[r2SCAN+U] LiSr₂CuGa₂Te₂O₁₂ (P1̄, No. 2): average volume per atom = 13.1 Å³ per atom